Computed values

## Sc4MoIr3 in I4/mmm, no. 139
r2SCAN results
remark: doubtful
net magnetic moment: 0.24 μB per atom